Calculated properties

## the aqueous cleavage of the Zr-N bond of Zr(OH)3-NHZr(OH)3 (a cluster model of the oxidised surface of a nitride of Zr) by H2O2 (keeping its O-O bond), 3 further explicit waters, etchant at 1 mol/L, a path on which the metal first binds the new group
PBE0-D3(BJ)/SMD//B3LYP-D4 results
remark: this method missed its lab check; in ωB97M-V/SMD it lies below a neighboring minimum, so is no barrier from that side; includes the metal's uptake of water; the metal may hold too few waters; forms with a further bridge, which can be much lower, were left out
relative Gibbs energy of the third transition state (hydrogen transfer, 25 °C, separated reactants = 0): -142.3 kJ/mol

## the aqueous cleavage of the Si-O bond of SiF-O at a corner of the prism Si6O9, on the edge between its two triangles, whose other corners bear H (a cluster model of SiO2) by H3PO4, 3 further explicit waters, etchant at 1 mol/L, associative path
PBE0-D3(BJ)/SMD//B3LYP-D4 results
remark: this method missed its lab check; in ωB97M-V/SMD it lies below a neighboring minimum, so is no barrier from that side
relative Gibbs energy of the third transition state (hydrogen transfer, 25 °C, separated reactants = 0): 66.6 kJ/mol

## rupture of the Si–N bond of Si(OSiH3)2(NH2)-NHSiH3 (a model cluster for silicon oxynitride) by a water molecule with the aid of NH3 in aqueous solution, 3 added explicit waters, c(etchant) = 1 mol/L, along the associative path
ωB97M-V/C-PCM//B3LYP-D4 results
remark: this method missed its lab check; in ωB97M-V/SMD it lies below a neighboring minimum, so is no barrier from that side
relative Gibbs energy of the third transition state (hydrogen transfer, 25 °C, separated reactants = 0): 23.6 kJ/mol

## NH3-facilitated reaction of water with Si(SiH3)2F-SiH3 (a silicon cluster model) that breaks the Si–Si bond in aqueous solution, 3 added explicit waters, c(etchant) = 1 mol/L, along the associative path
ωB97M-V/C-PCM//B3LYP-D4 results
remark: this method missed its lab check; in ωB97M-V/SMD it lies below a neighboring minimum, so is no barrier from that side
relative Gibbs energy of the third transition state (hydrogen transfer, 25 °C, separated reactants = 0): 52.0 kJ/mol

## aqueous Si-N scission with the HF/H3O⁺ pair as the etchant (SiF3-N(CH3)SiH3 cluster for SiCN), with 3 extra water molecules treated explicitly, 1 mol L⁻¹ preassembled etchant, via an associative pathway
ωB97M-V/SMD//B3LYP-D4 results
remark: this method missed its lab check; no saddle was found, so a constrained structure stands in for it
G_rel of the 3rd TS (Si-N bond-breaking step, T = 25 °C, zero at isolated reactants): 4.7 kJ/mol

## aqueous Si-O scission with the H3PO4/H3O⁺ pair as the etchant (Si(OSiH3)(OH)F-OSiH3 cluster for SiO2), with 3 extra water molecules treated explicitly, 1 mol L⁻¹ preassembled etchant, via an associative pathway
ωB97M-V/C-PCM//B3LYP-D4 results
remark: this method missed its lab check; in ωB97M-V/SMD it lies below a neighboring minimum, so is no barrier from that side
G_rel of the 3rd TS (Si-O bond-breaking step, T = 25 °C, zero at isolated reactants): 73.5 kJ/mol

## aqueous reaction Hf(OH)3-OSi(OH)3 + HCl (Hf–O cleavage, Hf silicate cluster model), explicit solvation by 3 extra waters, 1 molar etchant in preassociated form, bond from metal to entering group formed first
PBE0-D3(BJ)/SMD//B3LYP-D4 results
remark: this method missed its lab check; includes the metal's uptake of water; the metal may hold too few waters; forms with a further bridge, which can be much lower, were left out
G_rel of the 3rd TS (Hf-O bond-breaking step, T = 25 °C, zero at isolated reactants): -1.9 kJ/mol

## H2O2-induced oxidation in water of the Ga–P linkage in a Ga(OH)2(H2O)–PH2 cluster representing GaP, microsolvated by 4 additional H2O, c(etchant) = 1 mol/L, oxidation in multiple steps
ωB97M-V/SMD//B3LYP-D4 results
remark: this method missed its lab check; probably too high, as this functional overestimates saddles with a long O-O bond; includes the metal's uptake of water; the metal may hold too few waters
G_rel(TS3) referenced to separated reactants, P-O bond making, Ga-P and O-O bond breaking plus H transfer, 25 °C: 95.1 kJ/mol

## HF2⁻-mediated Al–N bond scission in the AlN model cluster Al(OH)F(H2O)-NHAl(OH)2(H2O) in water, extra explicit waters: 3, etchant: 1 M, path: new group binds to the metal first
ωB97M-V/SMD//B3LYP-D4 results
remark: this method missed its lab check; no saddle was found, so a constrained structure stands in for it; includes the metal's uptake of water; the metal may hold too few waters; forms with a further bridge, which can be much lower, were left out
G_rel of the 3rd TS (Al-N bond-breaking step, T = 25 °C, zero at isolated reactants): -29.1 kJ/mol

## aqueous cleavage of the Si-H bond of Si-H at a corner of a ten-atom cage cut from silicon and capped with H, as on a (111) face (a cluster model of silicon) by water (helped by NH3), 3 added explicit waters, c(etchant) = 1 mol/L, along the associative path
ωB97M-V/C-PCM//B3LYP-D4 results
remark: this method missed its lab check; in ωB97M-V/SMD it lies below a neighboring minimum, so is no barrier from that side
relative Gibbs energy of the third transition state (hydrogen transfer, 25 °C, separated reactants = 0): 108.2 kJ/mol

## Si–N bond-breaking reaction between OH⁻ and a cluster mimicking silicon nitride (Si(OH)3-NHSiH3) under aqueous conditions, 2 added explicit waters, c(etchant) = 1 mol/L, along the associative path
LC-ωPBE-D3(BJ)/SMD//B3LYP-D4 results
remark: this method missed its lab check; in ωB97M-V/SMD it lies below a neighboring minimum, so is no barrier from that side
Gibbs energy ΔG at 25 °C of transition state 3 (silicon–nitrogen bond cleavage accompanied by hydrogen transfer) referenced to infinitely separated reactants: 28.2 kJ/mol

## water attack on the SiN_x model cluster Si(NH2)2(OH)-NHSiH3 in the aqueous phase with rupture of the Si–N bond, 2 additional explicit water molecules, pure water, associative mechanism
r2SCAN-D4/SMD//B3LYP-D4 results
remark: this method missed its lab check; in ωB97M-V/SMD it lies below a neighboring minimum, so is no barrier from that side
relative Gibbs energy of the third transition state (hydrogen transfer, 25 °C, separated reactants = 0): 13.7 kJ/mol